Simulation summary

crystal & symmetry & method & result \\
\hline
InAs (ε = +0.8%) & - & HSE with spin-orbit coupling, exact exchange interpolated by composition & height of the lowest X or L valley 1.20 eV \\
(100) monoclinic InTeI surface & P2$_{1}$/c & r2SCAN+rVV10 & ionization energy 6.35 eV \\
(Be, Te) co-doped GaAs–25% AlAs (10^18.35 cm⁻³ Be, 10^17.4 cm⁻³ Te) annealed at 400 °C after growth at 400 °C in 10^−1 bar of hydrogen at anion share 1 & - & r2SCAN & base-10 logarithm of the hole concentration per cm³ 18.20; solute supersaturation Δμ -0.0735 eV \\
(111) double perovskite LiBa$_{2}$ReO$_{6}$ surface & - & HSE06, with the vacuum from r2SCAN+rVV10 & HSE06 ionisation potential (IP) 5.52 eV; HSE06 electron affinity 2.28 eV \\
hexagonal ordered Zr$_{0.5}$Ti$_{0.5}$O & P$\bar{6}$ & r2SCAN & bulk elastic modulus 214 GPa \\
MgO: MgO with 2 B and 1 H added, and 2 Mg removed, in charge state +1, structure 68efa6 & - & PBEsol & energy relative to the initial configuration 0.56 eV \\
Pd/Re/Ru(0001), 0 °C & - & PBE & d-band center -2.63 eV; minimum exchange energy with the second layer 1.62 eV; stretching frequency ν(M–CO) at the on-top site 399 cm⁻¹; CO surface coverage 0.51 ML \\
(0001) hexagonal BaAlSi surface & P$\bar{6}$m2 & PBE & γ$_{surf}$ 0.76 J/m2 \\